Relaxed structures from a DFT study of Zn on Ga's site next to a vacancy of As in InGaAs2 (P-4m2); In and Ga in alternate (001) planes (the real alloy is mostly random)

They can include metastable forms, forms that only their symmetry keeps from distorting, and reference structures, such as a clean host or a free molecule. Many lattices were held, and may come from another functional. Learned potentials proposed many of the starting structures, and made any amorphous part.

A supercell with the defect (107 As, 53 Ga, 54 In and 1 Zn atoms, charge +2), relaxed in r2SCAN:
215
Lattice="12.459 -12.459 0 12.459 12.459 0 0 0 17.7673" pbc="T T T"
In 8.266 -8.257 0.017
In 12.459 -4.14 0.008
In 4.225 -0.01 0.028
In 20.725 -0.044 0.016
In 4.227 4.171 0.027
In 16.6 4.162 -0.002
In 12.459 8.3 0.006
As 8.268 -6.194 1.609
As 16.631 -6.208 1.611
As 4.173 -2.09 1.611
As 8.309 -2.064 1.61
As 12.458 -2.073 1.618
As 16.602 -2.069 1.61
As 20.726 -2.107 1.606
As 4.25 2.082 1.575
As 8.355 2.079 1.599
As 12.464 2.081 1.603
As 16.57 2.079 1.597
As 20.656 2.079 1.58
As 8.308 6.223 1.61
As 12.458 6.232 1.615
As 16.602 6.23 1.608
As 12.463 -6.245 1.672
As 12.464 10.405 1.669
Ga 22.778 -2.093 2.949
Ga 6.293 2.074 2.94
Ga 10.32 -6.215 2.951
Ga 14.595 -6.22 2.999
Ga 2.136 -2.088 2.998
Ga 6.244 -2.071 2.976
Ga 10.378 -2.076 2.965
Ga 14.534 -2.068 2.969
Ga 18.657 -2.086 2.98
Ga 10.405 2.074 2.964
Ga 14.515 2.074 2.971
Ga 18.589 2.074 2.99
Ga 6.243 6.219 2.975
Ga 10.378 6.225 2.963
Ga 14.534 6.217 2.967
Ga 18.657 6.235 2.98
Zn 2.562 2.08 3.259
Ga 22.327 2.076 3.3
As 10.389 -8.281 4.349
As 14.511 -8.284 4.313
As 10.384 -4.158 4.319
As 18.682 -4.16 4.323
As 6.224 -4.148 4.324
As 14.534 -4.137 4.321
As 2.051 -0.02 4.311
As 6.225 0.007 4.318
As 10.382 -0.002 4.319
As 14.524 0.002 4.322
As 18.67 -0.005 4.328
As 22.849 -0.026 4.347
As 6.227 4.143 4.317
As 14.525 4.149 4.321
As 10.383 4.153 4.317
As 18.67 4.155 4.327
As 10.385 8.31 4.317
As 14.534 8.289 4.32
In 16.598 -8.282 5.923
In 4.151 -4.151 5.934
In 8.301 -4.139 5.925
In 12.462 -4.148 5.931
In 16.61 -4.149 5.936
In 4.136 -0.021 5.922
In 8.301 0.007 5.923
In 12.45 0.004 5.933
In 16.591 0.002 5.939
In 8.302 4.155 5.922
In 12.451 4.156 5.932
In 16.59 4.159 5.938
In 8.302 8.3 5.922
In 12.461 8.308 5.929
In 12.494 -8.31 5.966
In 0.035 0.011 5.966
In 20.725 -0.01 5.963
In 20.723 4.17 5.964
As 8.303 -6.207 7.543
As 12.453 -6.219 7.539
As 16.617 -6.221 7.54
As 4.158 -2.08 7.54
As 8.31 -2.068 7.532
As 12.458 -2.074 7.534
As 16.606 -2.074 7.538
As 20.762 -2.093 7.542
As 4.154 2.078 7.51
As 8.309 2.081 7.528
As 12.457 2.08 7.535
As 16.604 2.081 7.536
As 20.758 2.08 7.544
As 8.309 6.23 7.53
As 12.458 6.233 7.532
As 16.606 6.234 7.537
As 12.453 10.379 7.538
As 12.46 -10.379 7.559
Ga 10.382 -6.226 8.891
Ga 14.539 -6.227 8.884
Ga 6.237 -2.079 8.885
Ga 10.384 -2.076 8.885
Ga 14.53 -2.078 8.888
Ga 18.679 -2.078 8.888
Ga 2.098 2.073 8.885
Ga 6.23 2.074 8.87
Ga 10.381 2.074 8.884
Ga 14.528 2.074 8.889
Ga 18.673 2.074 8.893
Ga 22.834 2.074 8.896
Ga 6.236 6.227 8.884
Ga 10.383 6.223 8.883
Ga 14.53 6.226 8.887
Ga 18.679 6.226 8.889
Ga 10.382 10.373 8.89
Ga 14.539 10.375 8.883
As 10.379 -8.305 10.236
As 14.543 -8.306 10.231
As 6.231 -4.155 10.235
As 10.384 -4.152 10.239
As 14.534 -4.154 10.238
As 18.691 -4.154 10.234
As 2.084 -0.005 10.231
As 6.238 0.001 10.23
As 10.384 -0.001 10.236
As 14.533 -0.002 10.239
As 18.677 -0.002 10.24
As 22.836 -0.006 10.235
As 6.238 4.148 10.23
As 10.384 4.151 10.236
As 14.533 4.152 10.239
As 18.677 4.152 10.24
As 10.385 8.301 10.236
As 14.534 8.304 10.237
In 8.299 -8.301 11.833
In 12.464 -8.288 11.823
In 8.307 -4.141 11.834
In 12.46 -4.142 11.842
In 16.614 -4.14 11.833
In 4.164 0 11.828
In 8.311 0.005 11.84
In 12.458 0.005 11.842
In 16.602 0.002 11.849
In 20.758 0 11.833
In 4.164 4.156 11.827
In 8.311 4.153 11.839
In 12.458 4.152 11.842
In 16.602 4.155 11.848
In 8.309 8.298 11.831
In 12.46 8.299 11.84
In 16.613 8.296 11.832
In 12.463 12.446 11.822
As 12.462 -10.381 13.42
As 8.293 -6.225 13.439
As 16.633 -6.224 13.432
As 4.174 -2.08 13.432
As 8.317 -2.075 13.447
As 20.751 -2.079 13.437
As 4.167 2.079 13.439
As 8.312 2.079 13.448
As 20.758 2.079 13.444
As 8.317 6.233 13.446
As 12.461 10.383 13.449
As 12.461 -6.227 13.451
As 12.462 -2.072 13.451
As 16.609 -2.076 13.454
As 12.461 2.078 13.451
As 16.612 2.078 13.454
As 12.461 6.23 13.45
As 16.61 6.232 13.454
Ga 10.394 -10.386 14.746
Ga 2.074 2.073 14.747
Ga 10.367 -6.199 14.773
Ga 14.56 -6.2 14.771
Ga 6.245 -2.083 14.795
Ga 10.391 -2.074 14.799
Ga 14.532 -2.076 14.804
Ga 18.683 -2.084 14.803
Ga 6.243 2.073 14.803
Ga 10.388 2.073 14.8
Ga 14.534 2.073 14.803
Ga 18.685 2.073 14.804
Ga 6.245 6.23 14.795
Ga 10.39 6.22 14.798
Ga 14.532 6.223 14.802
Ga 18.683 6.229 14.804
Ga 10.366 10.345 14.77
Ga 14.561 10.347 14.767
As 10.317 -8.321 16.129
As 14.633 -8.318 16.123
As 2.176 0.005 16.119
As 6.253 -0.01 16.144
As 22.775 0.009 16.126
As 6.254 4.158 16.143
As 6.228 -4.154 16.152
As 10.384 -4.153 16.163
As 14.536 -4.155 16.165
As 18.686 -4.157 16.153
As 10.391 -0.003 16.154
As 14.534 -0.002 16.157
As 18.678 -0.002 16.156
As 18.677 4.15 16.157
As 10.391 4.151 16.153
As 14.534 4.152 16.156
As 10.384 8.302 16.161
As 14.536 8.305 16.163
In 12.48 -7.91 17.47
In 12.48 12.066 17.465
In 4.159 -4.159 17.763
In 8.299 -4.12 17.756
In 16.619 -4.138 17.765
In 8.324 0.007 17.761
In 12.46 0.001 17.762
In 16.6 -0.001 17.765
In 8.325 4.152 17.761
In 12.46 4.157 17.76
In 8.299 8.278 17.754
